Computed values

* bare Ru(0001) surface, reaction NMe2* → MeN=CH2* + H* (ligand's decomposition on a metal; following HNMe2 → NMe2* + H), 1.01 nm² simulation cell: r²SCAN+rVV10 reaction barrier 0.44 eV, barrier for the reverse reaction 0.77 eV
* amorphous SiO₂ surface bearing 4.1 OH per square nanometer, etch step (*O)3SiF + Cl2(g) → (*O)2SiClF + *OCl (Cl2 breaking the Si-O back bond), 1.45 nm² slab cell, reaction at the Si with starting bonds of 1.58 Å to F and 1.60, 1.61 and 1.63 Å to O, of which the 1.63 Å one is cleaved: HSE06-D3(BJ)//r²SCAN+rVV10 (remark: r2SCAN+rVV10 missed its lab check on barriers; a lower path may exist; one patch of a glass that a learned potential made; one site of one small amorphous model; the reference surface relaxed to a lower form; the surface is metastable, as it has a lower form) energy barrier from the adsorbed reactants to the transition state 3.49 eV, transition-state energy relative to the separated reactants 3.04 eV, reverse activation barrier 2.41 eV, overall activation energy (maximum energy increase from any state to any subsequent state) 3.49 eV
* 4H-SiC(0001̄) with bilayer-height steps and H termination away from the reaction site, reaction SiH2(g) + CH3* → CH2(SiH3)* (insertion in a surface bond) at a surface Si atom at a step's edge, H adsorbed on a neighbouring Si atom, 2.62 nm² slab cell: ωB97M-V//r²SCAN+rVV10 with a CCSD(T) cluster correction (remark: not checked against measurements) activation barrier from the adsorbed state 1.11 eV, barrier for the reverse reaction 3.15 eV
* non-crystalline HfO₂ with 6.7 F atoms per square nanometre, ligand transfer F* + HCOOH → HCOO* + HF, which hands HCOO to a top Hf atom (originally bonded to 5 F and 1 O), in-plane supercell area: 1.19 nm2: HSE06-D3(BJ)//r²SCAN+rVV10 (remark: r2SCAN+rVV10 missed its lab check on barriers; a lower path may exist; one patch of a glass that a learned potential made; the barrier may be largely the molecule's release from another site; the surface is metastable, as it has a lower form) intrinsic activation energy (relative to the adsorbed reactant) 1.22 eV, transition-state energy relative to the separated reactants -0.22 eV, reverse activation barrier relative to the adsorbed products 0.49 eV, Ea,overall (largest rise from any state to a later one, incl. desorption) 1.29 eV
* otherwise H-passivated Si(001)-2×1 surface, reaction AsH3(g) → AsH2* + H* (dissociative adsorption; AsH2 goes to the Si atom and H to the Ge atom) at the two atoms of one dimer (bare Si and bare Ge), 2.36 nm² simulation cell: RPBE//r²SCAN+rVV10 (remark: r2SCAN+rVV10 missed its lab check on barriers) activation barrier from the adsorbed state 0.58 eV, transition-state energy relative to the separated reactants 0.22 eV, barrier for the reverse reaction 1.79 eV
* (2×2) reconstruction of clean GaAs(111)B, reaction H2(g) → H* + H* (dissociative adsorption) at two atoms of one trimer (bare As and bare As), 1.66 nm² simulation cell: RPBE//r²SCAN+rVV10 (remark: r2SCAN+rVV10 missed its lab check on barriers) activation barrier from the adsorbed state 2.08 eV, transition-state energy relative to the separated reactants 2.08 eV, barrier for the reverse reaction 1.63 eV
* monoclinic ZrO₂(001) with a bridging hydroxyl coverage of 7.5 OH/nm², reaction O-H* + AlMe2(OiPr) → O-AlMe(OiPr)* + CH4 (first ligand exchange), 1.07 nm² simulation cell: rev-vdW-DF2//r²SCAN+rVV10 (remark: r2SCAN+rVV10 missed its lab check on barriers) activation barrier from the adsorbed state 0.64 eV, transition-state energy relative to the separated reactants -1.67 eV, Ea,rev (from adsorbed products) 0.96 eV
* Si(100)-(2×1), with one H on each dimer atom, etch step (*Si)2(*SiH)SiH + HCl(g) → (*Si)2SiHCl + *SiH2 (HCl breaking the Si-Si dimer bond; biaxially strained by -2%), 1.14 nm² cell: HSE06-D3(BJ)//r²SCAN+rVV10 with a CCSD(T) cluster correction (remark: r2SCAN+rVV10 missed its lab check on barriers) energy barrier from the adsorbed reactants to the transition state 1.63 eV, transition-state energy relative to the separated reactants 1.48 eV, reverse activation barrier 2.38 eV, overall activation energy (maximum energy increase from any state to any subsequent state) 1.63 eV
* amorphous Si₃N₄ with surface densities of 4.3 NH₂ and 4.3 NH per nm², reaction C6H5S* + H* → PhSH at a full inhibitor layer of benzenethiol (bound by PhSH + NH2* → C6H5S* + NH3; 3.4 per nm²), 1.16 nm² periodic slab model: optB88-vdW//r²SCAN+rVV10 (remark: r2SCAN+rVV10 missed its lab check on layers' densities and losses; from a constrained structure, not a true saddle; its edge-sharing tetrahedra may be unusually reactive; one patch of a glass that a learned potential made; the slab has a lower form) activation energy barrier 2.68 eV
* bare Mo(110) surface, reaction Ru(EtCp)(NC4H4) → Ru(EtCp)* + NC4H4* (Ru(EtCp)(NC4H4) = (ethylcyclopentadienyl)(pyrrolyl)ruthenium), 1.12 nm² periodic slab model: rev-vdW-DF2//r²SCAN+rVV10 (remark: r2SCAN+rVV10 missed its lab check on barriers; a higher saddle may lie on the way; the adsorbed molecule has a nearly broken bond) Ea from the adsorbed state 0.25 eV
* Ir(111) with 1.0 F per nm² on its terrace, etch step *Ir + *F → IrF(g) (the Ir is an adatom, and takes F from the terrace), 1.02 nm² cell: RPBE//r²SCAN+rVV10 (remark: not checked against measurements; another form of the site takes a further ligand with no barrier; its electronic state is in doubt; the saddle may be that of another motion) activation energy Ea 0.37 eV, reverse activation barrier relative to the adsorbed products 0.46 eV
* hydroxylated MgO(111), with 13.1 bridging OH per nm², reaction OH* + CF3COOH → O2CCF3* + H2O (surface group's replacement), 0.91 nm² cell: ωB97M-V//r²SCAN+rVV10 (remark: not checked against measurements; a barrierless path may exist; a higher saddle may lie on the way; a lower path may exist; the saddle covers only a later part of the step; the saddle may be that of another motion) activation barrier from the start of the path 1.00 eV, transition-state energy relative to the separated reactants -0.15 eV, backward barrier from an intermediate 1.17 eV
* TiN (100), bare, reaction Ru(EtCp)2 → Ru(EtCp)* + EtCp* (Ru(EtCp)2 = bis(ethylcyclopentadienyl)ruthenium), 1.16 nm² periodic slab model: optB88-vdW//r²SCAN+rVV10 (remark: r2SCAN+rVV10 missed its lab check on barriers; a structure isn't fully relaxed; its electronic state is in doubt) Ea from the adsorbed state 2.03 eV
* amorphous Ta2O5 with 4.7 OH per nm², reaction O-H* + Hf(NO3)4 → O-Hf(NO3)3* + HNO3, 1.27 nm² cell: HSE06-D3(BJ)//r²SCAN+rVV10 (remark: r2SCAN+rVV10 missed its lab check on barriers; one patch of a glass that a learned potential made; the saddle may be that of another motion; the slab has a lower form) Ea from the adsorbed state 1.33 eV, transition-state energy relative to the separated reactants -1.16 eV
* H-covered AlN(0001), reaction GaCl3(g) + H* → GaCl2* + HCl(g) (exchange with a surface group; the molecule's Cl atom bonds to the surface group's H atom, and the rest of the molecule stays on the surface) at a surface Al atom, H on three top atoms in four, 1.00 nm² cell: r²SCAN+rVV10 (remark: not checked against measurements) activation barrier from the adsorbed state 1.63 eV, transition-state energy relative to the separated reactants -0.54 eV
* bare W(110), reaction Ru(EtCp)2 → Ru(EtCp)* + EtCp* (Ru(EtCp)2 = bis(ethylcyclopentadienyl)ruthenium), 1.13 nm² cell: rev-vdW-DF2//r²SCAN+rVV10 (remark: r2SCAN+rVV10 missed its lab check on barriers; a higher saddle may lie on the way; crowded by its periodic images; the adsorbed molecule has a nearly broken bond) Ea from the adsorbed state 0.93 eV
* H-covered Ge(110) surface, apart from the reacting sites, reaction SiH3Cl(g) → SiH2Cl* + H* (dissociative adsorption) at two bonded surface atoms (bare Ge and bare Ge), 1.36 nm² simulation cell: r²SCAN+rVV10 (remark: this method missed its lab check on barriers) activation barrier from the adsorbed state 0.57 eV, transition-state energy relative to the separated reactants 0.21 eV, barrier for the reverse reaction 1.90 eV, overall activation energy, largest rise from any state to a later one 0.57 eV
* amorphous HfF4, ligand transfer F* + SiCl2(CH3)2 → Cl* + SiFCl(CH3)2, which hands Cl to a top Hf atom (originally bonded to 6 F), 1.39 nm² cell: HSE06-D3(BJ)//r²SCAN+rVV10 (remark: r2SCAN+rVV10 missed its lab check on barriers; one site of one small amorphous model) intrinsic activation energy (relative to the adsorbed reactant) 0.67 eV, transition-state energy relative to the separated reactants -0.13 eV, reverse activation barrier relative to the adsorbed products 0.85 eV, Ea,overall (largest rise from any state to a later one, incl. desorption) 0.70 eV
* fluorinated (0001)-oriented alpha-phase Al₂O₃, fluorine areal density 15.3×10¹⁴ cm⁻², ligand transfer F* + SiCl4 → Cl* + SiFCl3, which hands Cl to a top Al atom (originally bonded to 3 O and 3 F; already with 1 Cl in place of as many F), in-plane supercell area: 1.37 nm2: rev-vdW-DF2//r²SCAN+rVV10 (remark: r2SCAN+rVV10 missed its lab check on barriers; a higher saddle may lie on the way; a surface atom is also pulled from its site) intrinsic activation energy (relative to the adsorbed reactant) 2.45 eV, transition-state energy relative to the separated reactants 2.17 eV, reverse activation barrier relative to the adsorbed products 0.86 eV, Ea,overall (largest rise from any state to a later one, incl. desorption) 2.45 eV
* otherwise clean Ge(001) 2×1 surface with one substitutional As atom dimerised with the first atom, reaction Cl* + H* → HCl(g) (recombinative desorption) at neighbouring atoms of two dimers in one row (Ge-Cl and Ge-H), 2.56 nm² simulation cell: r²SCAN+rVV10 (remark: this method missed its lab check on barriers; no saddle was found) reaction barrier 2.05 eV
* bare rutile TiO2(110), reaction MoO2Cl2 → MoO2Cl* + Cl* (dissociative adsorption), 1.15 nm² simulation cell: r²SCAN+rVV10 (remark: this method missed its lab check on barriers; no saddle was found; sensitive to the slab's thickness; the barrier from the intact adsorbed state is unknown) activation barrier from the start of the path 0.00 eV
* otherwise clean GaN(10-10), with one Al atom in the nearest like top site that isn't bonded to the site, reaction CH3* + H* → CH4(g) (recombinative desorption) at two bonded surface atoms (Ga-CH3 and N-H), 1.32 nm² simulation cell: RPBE//r²SCAN+rVV10 (remark: r2SCAN+rVV10 missed its lab check on barriers) reaction barrier 2.36 eV, Ea,rev (from adsorbed products) 1.14 eV